DFT results

Calculations on Mn2Fe2PtNi3 [C2/m] with SOGGA yield a magnetic moment per atom of 0.00 Bohr magnetons per atom.

Calculations on monoclinic MgVF6 [C2/m, monoclinic] (ordering with C2/m symmetry, 100% of pairs unlike) with r²SCAN yield a magnetic moment per atom of 0.12 Bohr magnetons per atom.

Calculations on trigonal IrCo4Ni3 [P3m1, trigonal] with vdW-DF yield a magnetic moment per atom of 1.08 Bohr magnetons per atom.

Calculations on monoclinic K3CeAs2S8 [P21/c, monoclinic] with PBEsol+SOC yield a magnetic moment per atom of 0.07 Bohr magnetons per atom.